First-principles data

SnAlZr<sub>10</sub>Sb<sub>4</sub> (#97) by r²SCAN -> field gradient Vzz (Al) 2.48 ×10²¹ V/m², field gradient's asymmetry (Al) 0.00, quadrupole coupling size (Al) 8.80 MHz, highest NQR line (Al) 2.64 MHz, field gradient Vzz (Sn) 7.18 ×10²¹ V/m², field gradient's asymmetry (Sn) 0.00
InPd<sub>12</sub>Mn<sub>3</sub> (#123) by r²SCAN -> electrons per atom (filled shells, Mn 3d) 5.4, band centre from the Fermi level (filled shells, Mn 3d) -2.89 eV, electrons per atom (filled shells, Pd 4d) 9.4, band centre from the Fermi level (filled shells, Pd 4d) -2.64 eV, electrons per atom (filled shells, In 5s) 1.1, band centre from the Fermi level (filled shells, In 5s) -5.98 eV
TiLiKS<sub>3</sub> (#15) by r2SCAN shifted to the HSE06 gap -> refractive index at 589 nm (along a) 2.60, refractive index at 589 nm (along b) 2.65, refractive index at 589 nm (perpendicular to the ab plane) 3.22
Sn<sub>7</sub>Fe<sub>2</sub>Ca<sub>3</sub> (#65) by r²SCAN -> states at the Fermi level 0.53 per eV per atom